DFT results

* GaN, H_{i}-Ca_{Ga} complex, charge +1, spin 1/2, about C1 symmetry, nucleus: Ga with 4 N at 1.93 to 1.96 Å, 1.96 Å from the atom with the most spin: PBEsol on HSE06 geometries (remark: the isotropic part lacks core polarization) ⁶⁹Ga isotropic hyperfine coupling -52.5 MHz, dipolar hyperfine coupling T(⁶⁹Ga) (A∥ = A_iso + 2T) 2.57 MHz